Calculated properties

## CaCsBN2 (I-4m2)
PET-MAD-S 1.6 (machine-learned potential) results
min. optical phonon freq. at Γ (imag. as negative): -213.2 cm-1

## Na3HF2 (Immm), uniaxial strain ε = -1.6% along [001]
DFT-PBEsol results
min. optical phonon freq. at Γ (imag. as negative): 154.9 cm-1
average electronic part of the relative permittivity: 2.232
directionally averaged long-wavelength refractive index: 1.494

## Al4NSb3 (I-42m), uniaxial strain ε = +3% along [110]
DFT-r2SCAN results
min. optical phonon freq. at Γ (imag. as negative): 91.17 cm-1

## TlK2AsCl6 (R3)
DFT-PBEsol results
min. optical phonon freq. at Γ (imag. as negative): 49.21 cm-1
average electronic part of the relative permittivity: 3.959
directionally averaged long-wavelength refractive index: 1.990

## Fe8Mo (I4/mmm), using the MoCr8 cell parameters
DFT-r2SCAN results
remark: doubtful
min. optical phonon freq. at Γ (imag. as negative): 135.0 cm-1

## In2Al5P3As4 (R3m)
DFT-PBEsol results
min. optical phonon freq. at Γ (imag. as negative): 35.63 cm-1
average electronic part of the relative permittivity: 9.757
directionally averaged long-wavelength refractive index: 3.124

## CTe2 (Pa-3), under an applied pressure of 1.5 GPa
rVV10 results
min. optical phonon freq. at Γ (imag. as negative): 22.70 cm-1

## BaB2ZrS3O3 (P1)
PBE0-1/3 results
min. optical phonon freq. at Γ (imag. as negative): 79.42 cm-1

## RbMg2BO3Br2 (R32)
DFT-r2SCAN results
min. optical phonon freq. at Γ (imag. as negative): 34.07 cm-1
average electronic part of the relative permittivity: 2.296
directionally averaged long-wavelength refractive index: 1.515
Δn (ne − no): 0.004

## Mg2HfO4 (Fd-3m), at 4 GPa
DFT-r2SCAN results
min. optical phonon freq. at Γ (imag. as negative): 129.0 cm-1
average κL at 300 K: 21.59 W/m·K
lattice thermal conductivity (κxx + κyy + κzz)/3 at 300 K with one isotope per element: 21.97 W/m·K

## KCsSe (P4_2/mmc), using the CsKS cell parameters
DFT-PBEsol results
min. optical phonon freq. at Γ (imag. as negative): 46.08 cm-1

## ordered Rb0.5Cs0.25K0.25AgS (C2/m), (100) biaxial strain, ε = -1%
CHGNet 0.3.0 (machine-learned potential) results
min. optical phonon freq. at Γ (imag. as negative): 25.99 cm-1

## Bi3AuPt (P2_1/m), using the NiAuBi3 cell parameters
PET-OMat-S (machine-learned potential) results
min. optical phonon freq. at Γ (imag. as negative): 30.43 cm-1

## PbNa2GeSe4 (Cm), (010) biaxial strain, ε = +1.5%
DFT-HSE06 results
min. optical phonon freq. at Γ (imag. as negative): 35.91 cm-1

## AuPd2RhMg4 (R-3m), uniaxial strain ε = -1% along [0001]
DFT-PBEsol results
min. optical phonon freq. at Γ (imag. as negative): 78.02 cm-1

## AlScCu2Se4 (I-42m), (001) biaxial strain, ε = +0.5%
DFT-PBEsol results
min. optical phonon freq. at Γ (imag. as negative): 46.33 cm-1